{"formula": "Si2H6/fluorinated m-ZrO2(-111) (18.0 F nm⁻²)", "case": "adsorbed as the whole molecule, 0.75 per square nanometre", "xc": "r2SCAN+rVV10", "remark": "the surface is metastable, as it has a lower form", "shortest H-Zr bond length between adsorbate and surface [angstrom]": 2.31, "maximum change in Si–H bond length upon adsorption [angstrom]": 0.015, "largest-magnitude change in Si-Si bond length on adsorption (signed) [angstrom]": 0.002}
{"formula": "SiH3CH3 adsorbed on Si-terminated ZrSi2(021) (axes c < a < b)", "xc": "rev-vdW-DF2", "minimum adsorbate–surface H–Zr distance [angstrom]": 2.11, "C-H bond length of the adsorbed species [angstrom]": 1.10, "C-Si bond length of the adsorbed species [angstrom]": 1.87, "longest silicon-hydrogen bond length in the adsorbate [angstrom]": 1.53}
{"formula": "atomic H adsorbed on bare ZrN(100)", "case": "coverage 0.73 per nm²", "xc": "vdW-DF2", "shortest H-Zr bond length between adsorbate and surface [angstrom]": 1.94}